First-principles data

r2SCAN + Boltzmann transport with a constant mean free path gives L10 PdZn (P4/mmm) (r2SCAN structure) (remark: this method missed its lab check; the mean Hall coefficient's sign depends on the scattering that is assumed; the bands' parts of the mean Hall coefficient nearly cancel, so unequal scattering could change even its sign; so anisotropic that a polycrystal's value can lie far from the mean) a normal Hall coefficient at 295 K (low field along a, negative for n-type conduction) of -0.406 ×10⁻¹⁰ m³/C, a R_H (ordinary, B → 0, B ∥ c, T = 295 K, negative if electron-like) of 0.685 ×10⁻¹⁰ m³/C and an ordinary ⟨R_H⟩ (295 K, B → 0, orientation average) of -0.042 ×10⁻¹⁰ m³/C.

r2SCAN + Boltzmann transport with a constant relaxation time predicts that PdCu4 (P42/m) (r2SCAN structure) (remark: this method missed its lab check on Hall coefficients for a constant mean free path) has a normal Hall coefficient at 295 K (low field along a, negative for n-type conduction) of -1.20 ×10⁻¹⁰ m³/C, a R_H (ordinary, B → 0, B ∥ c, T = 295 K, negative if electron-like) of 0.377 ×10⁻¹⁰ m³/C and an ordinary ⟨R_H⟩ (295 K, B → 0, orientation average) of -0.674 ×10⁻¹⁰ m³/C.

PBEsol + Boltzmann transport with a constant mean free path gives Ni₉Ti₂Zr (R3̄m) (relaxed using the r2SCAN functional) (remark: the same calculation in r2SCAN missed its lab check; the mean Hall coefficient's sign depends on the scattering that is assumed; so anisotropic that a polycrystal's value can lie far from the mean) a normal Hall coefficient at 295 K (low field along a, negative for n-type conduction) of -13.5 ×10⁻¹⁰ m³/C, a R_H (ordinary, B → 0, B ∥ c, T = 295 K, negative if electron-like) of 20.0 ×10⁻¹⁰ m³/C and an ordinary ⟨R_H⟩ (295 K, B → 0, orientation average) of -2.33 ×10⁻¹⁰ m³/C.

LAK + Boltzmann transport with a constant relaxation time predicts that L12 Rh₃Zr (Pm3̄m) (relaxed using the r2SCAN functional) (remark: the same calculation in r2SCAN missed its lab check on Hall coefficients for a constant mean free path) has an initial slope dρ_H/dB of the ordinary Hall resistivity at 295 K (negative if electron-like) of 1.82 ×10⁻¹⁰ m³/C.

PBEsol + Boltzmann transport with a constant mean free path gives I₂La₂Te (R3̄m) (relaxed using the r2SCAN functional) (remark: the same calculation in r2SCAN missed its lab check; without dispersion, so weakly bound layers or chains may lie too far apart; the mean Hall coefficient's sign depends on the scattering that is assumed; so anisotropic that a polycrystal's value can lie far from the mean; numerically unsure, as it hardly conducts in one direction) a normal Hall coefficient at 295 K (low field along a, negative for n-type conduction) of -7.37 ×10⁻¹⁰ m³/C, a R_H (ordinary, B → 0, B ∥ c, T = 295 K, negative if electron-like) of -8.31 ×10⁻¹⁰ m³/C and an ordinary ⟨R_H⟩ (295 K, B → 0, orientation average) of -7.68 ×10⁻¹⁰ m³/C.

PBEsol + Boltzmann transport with a constant relaxation time predicts that AuGeLa (P6₃mc) (relaxed using the r2SCAN functional) (remark: the same calculation in r2SCAN missed its lab check on Hall coefficients for a constant mean free path; the mean Hall coefficient's sign depends on the scattering that is assumed; so anisotropic that a polycrystal's value can lie far from the mean) has a normal Hall coefficient at 295 K (low field along a, negative for n-type conduction) of 57.3 ×10⁻¹⁰ m³/C, a R_H (ordinary, B → 0, B ∥ c, T = 295 K, negative if electron-like) of 77.8 ×10⁻¹⁰ m³/C and an ordinary ⟨R_H⟩ (295 K, B → 0, orientation average) of 64.1 ×10⁻¹⁰ m³/C.

r2SCAN + Boltzmann transport with a constant relaxation time gives CuHf₄P (P4/mcc) (relaxed using the r2SCAN functional) (remark: this method missed its lab check on Hall coefficients for a constant mean free path) a normal Hall coefficient at 295 K (low field along a, negative for n-type conduction) of 1.22 ×10⁻¹⁰ m³/C, a R_H (ordinary, B → 0, B ∥ c, T = 295 K, negative if electron-like) of 1.91 ×10⁻¹⁰ m³/C and an ordinary ⟨R_H⟩ (295 K, B → 0, orientation average) of 1.45 ×10⁻¹⁰ m³/C.

LAK + Boltzmann transport with a constant mean free path gives CaPd3O4 (Pm-3n) (r2SCAN structure) (remark: the same calculation in r2SCAN missed its lab check; it has a gap, or nearly one, in some functional, so may be no metal) an initial slope dρ_H/dB of the ordinary Hall resistivity at 295 K (negative if electron-like) of 22.1 ×10⁻¹⁰ m³/C.

r2SCAN with spin–orbit coupling + Boltzmann transport with a constant mean free path gives CaGe₂Pd₂ (I4/mmm) (relaxed using the r2SCAN functional) (remark: the same calculation in r2SCAN missed its lab check) a normal Hall coefficient at 295 K (low field along a, negative for n-type conduction) of 0.435 ×10⁻¹⁰ m³/C, a R_H (ordinary, B → 0, B ∥ c, T = 295 K, negative if electron-like) of 0.838 ×10⁻¹⁰ m³/C and an ordinary ⟨R_H⟩ (295 K, B → 0, orientation average) of 0.570 ×10⁻¹⁰ m³/C.

HSE06 + Boltzmann transport with a constant mean free path predicts that Ir (iridium) (relaxed using the r2SCAN functional) (remark: the same calculation in r2SCAN missed its lab check; the mean Hall coefficient's sign depends on the scattering that is assumed) has an initial slope dρ_H/dB of the ordinary Hall resistivity at 295 K (negative if electron-like) of -0.141 ×10⁻¹⁰ m³/C.

r2SCAN + Boltzmann transport with electron-phonon scattering gives Heusler InLuPd₂ (remark: this method missed its lab check on Hall coefficients for a constant mean free path; may not be converged; the functionals disagree on the Hall coefficient's sign) an initial slope dρ_H/dB of the ordinary Hall resistivity at 295 K (negative if electron-like) of 0.137 ×10⁻¹⁰ m³/C and a lattice-scattering-limited Hall mobility at 295 K of 0.91 cm²/(V s).

LAK + Boltzmann transport with a constant mean free path gives V-phase AlSc₂Si₂ (relaxed using the r2SCAN functional) (remark: the same calculation in r2SCAN missed its lab check) a normal Hall coefficient at 295 K (low field along a, negative for n-type conduction) of 3.30 ×10⁻¹⁰ m³/C, a R_H (ordinary, B → 0, B ∥ c, T = 295 K, negative if electron-like) of -6.90 ×10⁻¹⁰ m³/C and an ordinary ⟨R_H⟩ (295 K, B → 0, orientation average) of -0.100 ×10⁻¹⁰ m³/C.

LAK + Boltzmann transport with a constant relaxation time gives Cr3Si-type Nb₃Pt (relaxed using the r2SCAN functional) (remark: the same calculation in r2SCAN missed its lab check on Hall coefficients for a constant mean free path; the lattice has imaginary phonons at 295 K in one or more functionals; the mean Hall coefficient's sign depends on the scattering that is assumed) an initial slope dρ_H/dB of the ordinary Hall resistivity at 295 K (negative if electron-like) of 2.90 ×10⁻¹⁰ m³/C.

r2SCAN with spin–orbit coupling + Boltzmann transport with a constant relaxation time predicts that In₂IrSr (Cmcm) (crystal structure from r2SCAN, cell edges a, c, b in order of increasing length) (remark: the same calculation in r2SCAN missed its lab check on Hall coefficients for a constant mean free path; the mean Hall coefficient's sign depends on the scattering that is assumed; so anisotropic that a polycrystal's value can lie far from the mean) has a normal Hall coefficient at 295 K (low field along a, negative for n-type conduction) of 0.460 ×10⁻¹⁰ m³/C, a weak-field ordinary Hall coefficient at 295 K with the magnetic field along the b axis of 3.01 ×10⁻¹⁰ m³/C, a R_H (ordinary, B → 0, B ∥ c, T = 295 K, negative if electron-like) of 1.25 ×10⁻¹⁰ m³/C and an ordinary ⟨R_H⟩ (295 K, B → 0, orientation average) of 1.57 ×10⁻¹⁰ m³/C.

r2SCAN with spin–orbit coupling + Boltzmann transport with a constant mean free path gives BLiPt₃ (P6̄2m) (relaxed using the r2SCAN functional) (remark: the same calculation in r2SCAN missed its lab check; so anisotropic that a polycrystal's value can lie far from the mean) a normal Hall coefficient at 295 K (low field along a, negative for n-type conduction) of 1.37 ×10⁻¹⁰ m³/C, a R_H (ordinary, B → 0, B ∥ c, T = 295 K, negative if electron-like) of -3.75 ×10⁻¹⁰ m³/C and an ordinary ⟨R_H⟩ (295 K, B → 0, orientation average) of -0.340 ×10⁻¹⁰ m³/C.

r2SCAN with spin–orbit coupling + Boltzmann transport with a constant mean free path gives HfRuSi (Ima2) (r2SCAN-relaxed structure, c < a < b) (remark: the same calculation in r2SCAN missed its lab check; so anisotropic that a polycrystal's value can lie far from the mean) a normal Hall coefficient at 295 K (low field along a, negative for n-type conduction) of 13.8 ×10⁻¹⁰ m³/C, a weak-field ordinary Hall coefficient at 295 K with the magnetic field along the b axis of 4.19 ×10⁻¹⁰ m³/C, a R_H (ordinary, B → 0, B ∥ c, T = 295 K, negative if electron-like) of -0.822 ×10⁻¹⁰ m³/C and an ordinary ⟨R_H⟩ (295 K, B → 0, orientation average) of 5.71 ×10⁻¹⁰ m³/C.

PBEsol + Boltzmann transport with a constant relaxation time gives Bi₃Se₄ (R3̄m) (relaxed using the r2SCAN functional) (remark: the same calculation in r2SCAN missed its lab check on Hall coefficients for a constant mean free path; without dispersion, so weakly bound layers or chains may lie too far apart; so anisotropic that a polycrystal's value can lie far from the mean) a normal Hall coefficient at 295 K (low field along a, negative for n-type conduction) of -16.3 ×10⁻¹⁰ m³/C, a R_H (ordinary, B → 0, B ∥ c, T = 295 K, negative if electron-like) of 10.3 ×10⁻¹⁰ m³/C and an ordinary ⟨R_H⟩ (295 K, B → 0, orientation average) of -7.39 ×10⁻¹⁰ m³/C.

r2SCAN with spin–orbit coupling + Boltzmann transport with a constant relaxation time predicts that B2 CdY (relaxed using the r2SCAN functional) (remark: the same calculation in r2SCAN missed its lab check on Hall coefficients for a constant mean free path) has an initial slope dρ_H/dB of the ordinary Hall resistivity at 295 K (negative if electron-like) of 1.78 ×10⁻¹⁰ m³/C.

r2SCAN with spin–orbit coupling + Boltzmann transport with a constant relaxation time predicts that hexagonal BaTiS3 (P63/mmc) (r2SCAN structure) (remark: the same calculation in r2SCAN missed its lab check on Hall coefficients for a constant mean free path; its Fermi surface is small, so slight doping could change this greatly; it has a gap, or nearly one, in some functional, so may be no metal; a component's sign depends on the scattering that is assumed; may not be converged) has a normal Hall coefficient at 295 K (low field along a, negative for n-type conduction) of -252 ×10⁻¹⁰ m³/C, a R_H (ordinary, B → 0, B ∥ c, T = 295 K, negative if electron-like) of -104 ×10⁻¹⁰ m³/C and an ordinary ⟨R_H⟩ (295 K, B → 0, orientation average) of -203 ×10⁻¹⁰ m³/C.

r2SCAN with spin–orbit coupling + Boltzmann transport with a constant relaxation time gives Pd5TlSe (P4/mmm) (r2SCAN structure) (remark: the same calculation in r2SCAN missed its lab check on Hall coefficients for a constant mean free path) a normal Hall coefficient at 295 K (low field along a, negative for n-type conduction) of -0.074 ×10⁻¹⁰ m³/C, a R_H (ordinary, B → 0, B ∥ c, T = 295 K, negative if electron-like) of -3.55 ×10⁻¹⁰ m³/C and an ordinary ⟨R_H⟩ (295 K, B → 0, orientation average) of -1.23 ×10⁻¹⁰ m³/C.

r2SCAN + Boltzmann transport with a constant mean free path predicts that D024 TiPt3 (P63/mmc) (r2SCAN structure) (remark: this method missed its lab check) has a normal Hall coefficient at 295 K (low field along a, negative for n-type conduction) of 2.94 ×10⁻¹⁰ m³/C, a R_H (ordinary, B → 0, B ∥ c, T = 295 K, negative if electron-like) of 74.9 ×10⁻¹⁰ m³/C and an ordinary ⟨R_H⟩ (295 K, B → 0, orientation average) of 26.9 ×10⁻¹⁰ m³/C.

HSE06 + Boltzmann transport with a constant mean free path gives CaGe (Cmcm) (r2SCAN structure, axes c < a < b) (remark: the same calculation in r2SCAN missed its lab check; the mean Hall coefficient's sign depends on the scattering that is assumed; so anisotropic that a polycrystal's value can lie far from the mean) a normal Hall coefficient at 295 K (low field along a, negative for n-type conduction) of -12.7 ×10⁻¹⁰ m³/C, a weak-field ordinary Hall coefficient at 295 K with the magnetic field along the b axis of 5.55 ×10⁻¹⁰ m³/C, a R_H (ordinary, B → 0, B ∥ c, T = 295 K, negative if electron-like) of -3.24 ×10⁻¹⁰ m³/C and an ordinary ⟨R_H⟩ (295 K, B → 0, orientation average) of -3.47 ×10⁻¹⁰ m³/C.

r2SCAN + Boltzmann transport with electron-phonon scattering predicts that B2 ScAl (Pm-3m) (remark: this method missed its lab check on Hall coefficients for a constant mean free path; may not be converged) has an initial slope dρ_H/dB of the ordinary Hall resistivity at 295 K (negative if electron-like) of -0.154 ×10⁻¹⁰ m³/C and a lattice-scattering-limited Hall mobility at 295 K of 1.1 cm²/(V s).

HSE06 + Boltzmann transport with a constant mean free path gives InLi₂Pd (F4̄3m) (relaxed using the r2SCAN functional) (remark: the same calculation in r2SCAN missed its lab check; the mean Hall coefficient's sign depends on the scattering that is assumed) an initial slope dρ_H/dB of the ordinary Hall resistivity at 295 K (negative if electron-like) of -0.045 ×10⁻¹⁰ m³/C.

LAK + Boltzmann transport with a constant mean free path predicts that CdPPt₅ (P4/mmm) (relaxed using the r2SCAN functional) (remark: the same calculation in r2SCAN missed its lab check; a component's sign depends on the scattering that is assumed) has a normal Hall coefficient at 295 K (low field along a, negative for n-type conduction) of 4.88 ×10⁻¹⁰ m³/C, a R_H (ordinary, B → 0, B ∥ c, T = 295 K, negative if electron-like) of 2.35 ×10⁻¹⁰ m³/C and an ordinary ⟨R_H⟩ (295 K, B → 0, orientation average) of 4.04 ×10⁻¹⁰ m³/C.

r2SCAN + Boltzmann transport with a constant mean free path gives Ti5Si3 (P63/mcm) (r2SCAN structure) (remark: this method missed its lab check; the bands' parts of the mean Hall coefficient nearly cancel, so unequal scattering could change even its sign) a normal Hall coefficient at 295 K (low field along a, negative for n-type conduction) of 0.164 ×10⁻¹⁰ m³/C, a R_H (ordinary, B → 0, B ∥ c, T = 295 K, negative if electron-like) of 1.48 ×10⁻¹⁰ m³/C and an ordinary ⟨R_H⟩ (295 K, B → 0, orientation average) of 0.603 ×10⁻¹⁰ m³/C.

PBEsol + Boltzmann transport with a constant mean free path predicts that Cu₄Ti (Pnma) (crystal structure from r2SCAN, cell edges b, a, c in order of increasing length) (remark: the same calculation in r2SCAN missed its lab check; a component's sign depends on the scattering that is assumed) has a normal Hall coefficient at 295 K (low field along a, negative for n-type conduction) of -1.93 ×10⁻¹⁰ m³/C, a weak-field ordinary Hall coefficient at 295 K with the magnetic field along the b axis of 0.991 ×10⁻¹⁰ m³/C, a R_H (ordinary, B → 0, B ∥ c, T = 295 K, negative if electron-like) of 0.470 ×10⁻¹⁰ m³/C and an ordinary ⟨R_H⟩ (295 K, B → 0, orientation average) of -0.156 ×10⁻¹⁰ m³/C.

LAK + Boltzmann transport with a constant mean free path gives Lu₃Pd₄ (R3̄) (relaxed using the r2SCAN functional) (remark: the same calculation in r2SCAN missed its lab check; the mean Hall coefficient's sign depends on the scattering that is assumed) a normal Hall coefficient at 295 K (low field along a, negative for n-type conduction) of 2.45 ×10⁻¹⁰ m³/C, a R_H (ordinary, B → 0, B ∥ c, T = 295 K, negative if electron-like) of 0.656 ×10⁻¹⁰ m³/C and an ordinary ⟨R_H⟩ (295 K, B → 0, orientation average) of 1.85 ×10⁻¹⁰ m³/C.

r2SCAN with spin–orbit coupling + Boltzmann transport with a constant relaxation time gives ISe₈Ta₂ (I422) (relaxed using the r2SCAN functional) (remark: the same calculation in r2SCAN missed its lab check on Hall coefficients for a constant mean free path; without dispersion, so weakly bound layers or chains may lie too far apart; the mean Hall coefficient's sign depends on the scattering that is assumed; may not be converged; so anisotropic that a polycrystal's value can lie far from the mean; numerically unsure, as it hardly conducts in one direction) a normal Hall coefficient at 295 K (low field along a, negative for n-type conduction) of 6.14 ×10⁻¹⁰ m³/C, a R_H (ordinary, B → 0, B ∥ c, T = 295 K, negative if electron-like) of -191 ×10⁻¹⁰ m³/C and an ordinary ⟨R_H⟩ (295 K, B → 0, orientation average) of -59.6 ×10⁻¹⁰ m³/C.

HSE06 + Boltzmann transport with a constant mean free path predicts that CuPSiZr (P4/nmm) (relaxed using the r2SCAN functional) (remark: the same calculation in r2SCAN missed its lab check; a component's sign depends on the scattering that is assumed; so anisotropic that a polycrystal's value can lie far from the mean) has a normal Hall coefficient at 295 K (low field along a, negative for n-type conduction) of -13.6 ×10⁻¹⁰ m³/C, a R_H (ordinary, B → 0, B ∥ c, T = 295 K, negative if electron-like) of -0.687 ×10⁻¹⁰ m³/C and an ordinary ⟨R_H⟩ (295 K, B → 0, orientation average) of -9.27 ×10⁻¹⁰ m³/C.

RPBE + Boltzmann transport with electron-phonon scattering gives GeLiRh₂ (Fm3̄m) (remark: the same calculation in r2SCAN missed its lab check on Hall coefficients for a constant mean free path) an initial slope dρ_H/dB of the ordinary Hall resistivity at 295 K (negative if electron-like) of 3.02 ×10⁻¹⁰ m³/C and a lattice-scattering-limited Hall mobility at 295 K of 77 cm²/(V s).

r2SCAN with spin–orbit coupling + Boltzmann transport with a constant mean free path predicts that LuPtSi (Pnma) (crystal structure from r2SCAN, cell edges b, a, c in order of increasing length) (remark: the same calculation in r2SCAN missed its lab check; so anisotropic that a polycrystal's value can lie far from the mean) has a normal Hall coefficient at 295 K (low field along a, negative for n-type conduction) of 4.60 ×10⁻¹⁰ m³/C, a weak-field ordinary Hall coefficient at 295 K with the magnetic field along the b axis of 0.928 ×10⁻¹⁰ m³/C, a R_H (ordinary, B → 0, B ∥ c, T = 295 K, negative if electron-like) of 3.23 ×10⁻¹⁰ m³/C and an ordinary ⟨R_H⟩ (295 K, B → 0, orientation average) of 2.92 ×10⁻¹⁰ m³/C.